First-principles data

## rhombohedral Cd3Zn2S2Se3 (11-20) [R3m], t_film = 8.2 Å
optPBE-vdW results
remark: doubtful: it includes the strain energy of another functional's geometry
E_surf: 0.38 J m⁻²

## orthorhombic Mg2Cd4SeTe5 [Pmm2], neutral Te vacancy defect (site 4 of 5), relative to the pure elements, supercell of 24 atoms
r2SCAN+rVV10 results
formation energy: 3.06 eV